Q: What does HSE06 give for Al4PS3Cl3 (space group R-3m)?
A: The calculated least direct gap is 3.15 eV.

Q: What does HSE06 give for Na3In2AlTe6 (space group I-42d)?
A: The calculated least direct gap is 2.38 eV and the calculated band gap with spin-orbit coupling is 2.18 eV.

Task: estimate the HSE06 result for Ag2W2O7 (space group P-1).
Answer: calculated least direct gap 2.94 eV

Q: What does HSE06 give for Na8Al6HSi6O26Br (space group P1)?
A: The calculated least direct gap is 4.85 eV and the calculated band gap with spin-orbit coupling is 4.85 eV.